DFT results

[vdW-DF3-opt2] hexagonal Sb2Te (01-11): WF = 4.46 eV
[r2SCAN meta-GGA] AgPd2PtS4 (101) (space group P42/m): WF = 5.39 eV
[r2SCAN meta-GGA] Sc2OsPt (space group Fm-3m), (110) surface: WF = 4.15 eV
[r2SCAN+rVV10] Sc2SiTe (001) (space group I41/amd): WF = 4.22 eV
[r2SCAN meta-GGA] SrCuGe3 (space group I4mm), (110) surface: WF = 3.86 eV
[r2SCAN meta-GGA] ScHfN2 (10-14) (space group R-3m): WF = 1.92 eV
[r2SCAN meta-GGA] Cu9Au5 (10-11) (space group R-3m): WF = 4.72 eV
[r2SCAN meta-GGA] KPd3Hg2 (10-10) (space group P6/mmm): WF = 2.55 eV
[r2SCAN meta-GGA] Rh2ZrGa (114) (space group I4/mmm): WF = 3.94 eV
[r2SCAN meta-GGA] LaIrSi (210) (space group P213): WF = 3.62 eV
[r2SCAN meta-GGA] Nb2B3 (170) (space group Cmcm): WF = 4.44 eV
[r2SCAN meta-GGA] ScFeCo2 (space group R-3m), (10-14) surface: WF = 3.49 eV
[r2SCAN meta-GGA] GdPt5Sb (11-20) (space group R-3): WF = 4.49 eV
[r2SCAN+rVV10] Zr3Si2 (space group P4/mbm), (201) surface: WF = 4.02 eV
[r2SCAN meta-GGA] Hf3ZrC2 (0001) (space group R-3m): WF = 4.58 eV
[r2SCAN meta-GGA] Cu15Au4Ge (115) (space group P4/mmm): WF = 4.88 eV